First-principles data

r2SCAN gives tetragonal BaSb2Po5 (P4/mmm, tetragonal) a density of 7.80 g/cm³, an energy above competing phases of 170 meV/atom, a cohesive energy of 2.58 eV/atom and a states at Fermi level of 0.45 per eV per atom. r2SCAN predicts that cubic HgHf3N (Pm-3m, cubic) has a magnetic moment of 0.1 μB per atom. r2SCAN+rVV10 gives Cs3H(SH)2 (C2/m) a volume of 27 Å³ per atom. HSE06 predicts that trigonal NbTaSe2Cl2 (P3m1, trigonal) has a computed least direct gap of 1.88 eV. r2SCAN gives tetragonal Ac2SrO4 (I-42d, tetragonal) a magnetic moment of 0.0 μB per atom. r2SCAN gives rhombohedral Th2GeN6Te (R-3, rhombohedral) a density of 10.03 g/cm³ and a cohesive energy of 5.23 eV/atom. phonons alone in PBEsol, at 300 K predicts that tetragonal ZnCuNi (P4mm, tetragonal) has a mean free path of electrons at 300 K of 24.4 nm. HSE06 predicts that rock-salt PbSe has a computed least direct gap of 0.72 eV. Measurements on PbSe (Fm-3m) find a smallest direct gap of 0.29 eV (rocksalt, 300 K, direct). HSE06 gives cubic CoSb3 (Im-3, cubic) a computed least direct gap of 0.79 eV. Experimentally, it has a band gap of 0.23 eV (skutterudite). r2SCAN+rVV10 gives tetragonal PdCs3H3 (P4/mmm, tetragonal) a magnetic moment of 0.0 μB per atom. r2SCAN gives cubic ReNb3 (Fm-3m, cubic) a phonon-limited resistivity at 300 K of 7 μΩ cm. r2SCAN+rVV10 predicts that orthorhombic YSeS (Immm, orthorhombic) has a formation energy of -2.0 eV per atom. r2SCAN+rVV10 predicts that hexagonal AlBaGe (P6_3/mmc, hexagonal) has a density of 4.68 g/cm³, an energy above competing phases of -23 meV/atom, a cohesive energy of 3.93 eV/atom and a states at Fermi level of 0.45 per eV per atom. HSE06 predicts that CdGaSbTe (R3m) has a computed band gap of 0.7 eV. r2SCAN predicts that cubic Sn3SeS2 (P2_13, cubic) has a formation energy of -0.4 eV per atom. PBEsol with the coupling to phonons predicts that ThTe (P-6m2) has a Sommerfeld coefficient γ of 3.62 mJ/(mol K²). rev-vdW-DF2 gives YInSe2 (R-3m) a volume of 28 Å³ per atom. G0W0 from r2SCAN (with r2SCAN's spin-orbit coupling added) gives orthorhombic SnSO4 (Pnma, orthorhombic) a computed least direct gap by G0W0 with spin-orbit coupling of 6.68 eV and a computed excess of the least direct gap over the band gap by G0W0 with spin-orbit coupling of 0.16 eV. r2SCAN gives orthorhombic AuPt2La4 (Fdd2, orthorhombic) a spin polarisation of the current, negative for the minority spin of 0.0 %, a lowest plasma frequency of any direction of 1.44 eV, a highest plasma frequency of any direction of 1.87 eV, a resistivity times mean free path of 31.0 10⁻¹⁶ Ω m², a resistivity times mean free path, along the best axis of 24.9 10⁻¹⁶ Ω m² and a resistivity times mean free path, along the worst axis of 38.5 10⁻¹⁶ Ω m². r2SCAN+rVV10 gives cubic Zn3Hf (Pm-3m, cubic) a volume of 16 Å³ per atom. r2SCAN predicts that Sc2MgGaC (P4/mmm) has a share of sunlight that a flat surface absorbs of 50 %, a plasmonic quality −ε1/ε2 at 633 nm of 0.00 and a reflectance at 633 nm of 45 %. optB86b-vdW gives hexagonal CuI (P6_3/mmc, hexagonal) a formation energy of 0.0 eV per atom. Measurements on CuI (F-43m) find a formation enthalpy of -16.26 kcal/mol (from solid iodine). phonons alone in PBEsol, at 300 K gives rhombohedral TaScC2 (R-3m, rhombohedral) a mean free path of electrons at 300 K of 17.4 nm. PBEsol predicts that tetragonal RbAsO2 (I-4, tetragonal) has a density of 3.82 g/cm³. Boltzmann equation in PET-MAD, on a structure that the potential relaxed and DFT didn't predicts that SrCa2I4Br2 (C2/m) (temperature: 300) has a mean lattice thermal conductivity at 300 K by the Boltzmann equation in a learned potential of 0.74 W/(m K), a lattice thermal conductivity in its best direction at 300 K by the Boltzmann equation in a learned potential of 0.78 W/(m K), a lattice thermal conductivity in its worst direction at 300 K by the Boltzmann equation in a learned potential of 0.70 W/(m K), a ratio of the best direction's lattice thermal conductivity to the worst's at 300 K by the Boltzmann equation in a learned potential of 1.11, a mean lattice thermal conductivity with one isotope of each element at 300 K by the Boltzmann equation in a learned potential of 0.74 W/(m K) and a mean width of the phonons, as a share of their frequency, at 300 K by the Boltzmann equation in a learned potential of 3.8 %. r2SCAN gives cubic In3Ca (Pm-3m, cubic) a magnetic moment of 0.0 μB per atom. r2SCAN+rVV10 gives tetragonal Li2CsBAs2 (I4/mmm, tetragonal) a strongest infrared line of 998 cm⁻¹, a strength of the strongest infrared line of 2564 km/mol per formula unit, a strength per volume of all the infrared lines of 28.90 km/mol per Å³, a share of the strongest infrared line in the strength of all of 62 % and a highest vibration at Γ, without the longitudinal shift of 998 cm⁻¹. r2SCAN+rVV10 gives AgScS2 (P-421m) a magnetic moment of 0.0 μB per atom. r2SCAN gives hexagonal AcCsO2 (P6_3/mmc, hexagonal) a volume of 23 Å³ per atom. evGW0 predicts that cubic SnCsBr3 has a computed band gap of 1.0 eV. r2SCAN, from the optical spectrum gives trigonal Zr4AlN5 (P3m1, trigonal) a plasma energy of the free electrons of 4.41 eV. r2SCAN gives LaHoO2Te (P4/nmm) a density of 7.49 g/cm³ and an energy above competing phases of 22 meV/atom.